Calculated properties

Within r2SCAN, Mg2Pt3Ge (space group R-3m) is found to have a ΔHf of -0.75 eV/atom.
Within PBE, the oxygen-bridged silicon dimer with H3C– (left) and –OH (right) terminations at a strain of +1.5% is found to have a strain and steric energy penalty of -0.02 eV per dimer and an ionisation energy I of 4.05 eV.
Within r2SCAN, Zn2Cu2O3 (space group C2) is found to have a density ρ of 5.70 g/cm^3, an E_compound − E_competing phases of 178 meV atom⁻¹ and a cohesive energy of 3.73 eV/atom.
Within r2SCAN+D4, AlBiO3 (space group R-3) is found to have a ΔHf of -2.31 eV/atom.
NH4K3I4 (space group I-43m) was studied in r2SCAN+rVV10, where its net magnetization equals 0.00 μ_B/atom.
Within PBEsol, 1.6-micron-thick GeSi with 1E15/cm³ doping is found to have a formation energy relative to the binaries of 14.4 meV atom⁻¹.
hcp aluminum was studied in r2SCAN, where its ΔHf equals 0.04 eV/atom.
CaGeCl4 (space group C2) was studied in vdW-DF-cx, where its density ρ equals 2.58 g/cm^3 and its E_compound − E_competing phases equals 17 meV atom⁻¹.
Within r2SCAN, Hf4NaP5 (space group R-3m) is found to have a ΔHf of -1.22 eV/atom.
Within r2SCAN, 550 °C-annealed GaAs with a GaP content of 50% and beryllium doping of 10^18.55 cm⁻³ (growth conditions: 1000 °C, anion share 0.57, 10^−1 bar hydrogen) is found to have a log10 of the p-type carrier density in 1/cm³ of 18.55, an acceptor ionization energy of 0.0297 eV, a log10 of the compensating charge concentration in cm⁻³ of 13.47 and a chemical potential excess over saturation of -1.02 eV.
Within r2SCAN+U, MnAg2TeO6 (space group P-31c) is found to have a mean atomic volume of 12.7 Å³/atom.
Cs2NiF6 (space group Fm-3m) was studied in r2SCAN, where its mean atomic volume equals 19.6 Å³/atom.
Within rev-vdW-DF2, WO2I2 (tungsten dioxydiiodide) (space group I4/mmm) is found to have a ΔHf of -1.32 eV/atom.
Within HSE (33% exact exchange) defect energies in mass action, GaAs doped to 10^19.12 cm⁻³ with beryllium and grown at 1000 °C with the anion chemical potential a fraction 0.38 of the way from the anion-poor to the anion-rich limit is found to have a log10 of the p-type carrier density in 1/cm³ of 19.12 and a log10 of the compensating charge concentration in cm⁻³ of 14.02.
Within r2SCAN, BeNi2Ge2 (space group P-3m1) is found to have a density ρ of 7.26 g/cm^3, an E_compound − E_competing phases of 86 meV atom⁻¹, a cohesive energy of 4.38 eV/atom and an electronic DOS g(EF) of 0.22 per eV per atom.
Within r2SCAN, Pd2BaLi2 (space group I4/mmm) is found to have a ΔHf of -0.41 eV/atom.
ordered AgI0.5Cl0.5 (space group R-3m) was studied in HSE06, where its calculated VBM–CBM gap equals 1.73 eV.
Within r2SCAN, AuPt4Si (space group I4/mcm) is found to have a mean atomic volume of 15.3 Å³/atom.
Within PBE, hydrogen at 25 °C in palladium with 1000 vacancies per million lattice sites is found to have an Em of 0.251 eV and a trap binding energy Eb of 0.150 eV.
GaSrGeH (space group P3m1) was studied in r2SCAN, where its ΔHf equals -0.59 eV/atom.
Cd2Pd11Ba4 (space group C2/m) was studied in r2SCAN, where its ΔHf equals -0.48 eV/atom.
Within B3LYP-D3(BJ) saddle energies with OrbMol vibrations in transition-state theory, BMe2(SMe), 150 °C is found to have a common logarithm of the selectivity for the oxide surface of 0.52.
CN|Ge1Si2|CN at +1.5% strain with 6×10¹² holes per cm² was studied in LDA (rigid bands), where its electric-field-induced band gap shift equals 75 meV.
Si: silicon with 2 C added and 4 Si removed, in charge state −2, structure 3c7b0e was studied in PBEsol, where its energy relative to the starting structure equals -1.91 eV.